{"formula": "TiN(111)/o-Hf0.5Zr0.5O2/TiN(111) capacitor with 5.6 excess O atoms/nm²", "case": "O atom (bonded to 2 Hf at 2.14 to 2.29 Å and 3 Ti at 2.17 to 2.47 Å; 1.5 Å outside the electrode's outer plane that the polarization points towards) in a stack", "xc": "LAK ΔSCF on r2SCAN geometries", "remark": "atoms' shifts narrowly missed their lab check; one small model of the interface; the oxide has a head-to-head domain wall; the oxide's binding energies are probably too high", "XPS binding energy of O 1s with respect to the Fermi level, calibrated to a single experimental line [eV]": 531.81}